DFT results

orthorhombic RbSrCl3 in Pnma by PBE0 -> DFT-PBE0 energy gap Eg 7.52 eV
Sr3MgGe2O8 in C2/c by PBE0 -> DFT-PBE0 energy gap Eg 6.39 eV
NaBaBr3 in Pnma by PBE0 -> DFT-PBE0 energy gap Eg 6.36 eV
tetragonal K2SrCl4 in I-42d by PBE0 -> DFT-PBE0 energy gap Eg 7.41 eV